DFT results

HSE06 on r2SCAN geometries gives a Ga atom (bonded to 4 O; 2.83 Å from the defect) at interstitial H (charge -1; as a hydroxyl; nearest metals In at 2.7 Å, In at 2.8 Å, In at 2.8 Å, Ga at 2.8 Å and Ga at 2.9 Å) in reduced-density amorphous InGaZnO4 (ρ = 4.75 g cm⁻³) (remark: such values missed their lab check; a learned potential made the glass; it may ionize in a larger cell; metals trap two of the electrons, and in HSE06 such forms are almost never as stable as charge +1; includes a lasting rearrangement of the glass; the sign means little, as η is near 1) a ⁷¹Ga C_Q of 17.3 MHz.